Computed values

reaction Ru(Cp)* + O* → Ru(cyclo[CCHCHCHCH])* + OH* on Ru(0001) / r²SCAN+rVV10//rev-vdW-DF2 (remark: this method puts whole depositions too far uphill) / ΔrE for separately adsorbed species 0.54 eV
Mo(110) with 5.4 Cl per nm² on its terrace, etch step *MoCl3 + *Cl → MoCl4(g) (the Mo is an adatom, and takes Cl from the terrace), 1.12 nm² cell / r²SCAN+rVV10 (remark: not checked against measurements) / reaction energy to the adsorbed product in its most stable configuration found -0.77 eV
clean W(110), reaction Ru(EtCp)(dmpd) → Ru(dmpd)* + EtCp* (Ru(EtCp)(dmpd) = (2,4-dimethylpentadienyl)(ethylcyclopentadienyl)ruthenium), 1.13 nm² cell / RPBE//r²SCAN+rVV10 (remark: not checked against measurements) / adsorbed-product state energy with respect to the isolated reactants (with annealing of the surface) -1.31 eV
α-cristobalite SiO2(101) with 4.9 single silanols per nm², reaction OH* + BuSH → SBu* + H2O (BuSH = butanethiol), 1.63 nm² cell / r²SCAN+rVV10 (remark: not checked against measurements) / ΔE_rxn (separated reactants → separated products) 0.31 eV
splitting of an adsorbed C2H4 molecule into 2 CH2 adspecies on Ir(111) / rev-vdW-DF2 (remark: not checked against measurements) / ΔrE for separately adsorbed species 0.34 eV
the reaction Al(N(CH3)2)2(CH3)* → Al(N(CH3)2)(CH3)* + N(CH3)2* on Al-terminated Al3Ti(110) / rev-vdW-DF2 (remark: this method puts whole depositions too far uphill) / ΔrE for separately adsorbed species -0.02 eV
H-passivated Si(100)-2×1 with each dimer atom bonded to one H, reaction Mo(cht)(CO)3 → Mo(cht)(CO)2* + CO (Mo(cht)(CO)3 = tricarbonyl(cycloheptatriene)molybdenum), 1.18 nm² cell / HSE06-D3(BJ)//r²SCAN+rVV10 (remark: not checked against measurements) / reaction energy before product desorption, relative to the separated reactants 0.22 eV / ΔE_rxn (separated reactants → separated products) 0.36 eV / E_des of the gaseous product 0.14 eV
surface reaction C2H6* → C2H5* + H* on the Al-terminated γ-TiAl(110) surface / optB88-vdW//rev-vdW-DF2 (remark: not checked against measurements) / ΔrE for separately adsorbed species 0.16 eV